1. ZnTe in F-43m, Si on Zn's site, neutral, Si relaxed off the site, like an interstitial beside a vacancy: HSE06 distance from Si to Te (the 3 nearest Te among the neighbors of Si and of its starting site) 2.67 Å, stretching force constant between Si and Te (the 3 nearest Te among the neighbors of Si and of its starting site) 3.9 eV/Å², distance from Si to Zn (the 3 nearest Zn among the neighbors of Si and of its starting site) 3.12 Å, stretching force constant between Si and Zn (the 3 nearest Zn among the neighbors of Si and of its starting site) 0.8 eV/Å², distance from Si to Te (the 4th nearest Te among the neighbors of Si and of its starting site) 4.27 Å, stretching force constant between Si and Te (the 4th nearest Te among the neighbors of Si and of its starting site) 0.1 eV/Å²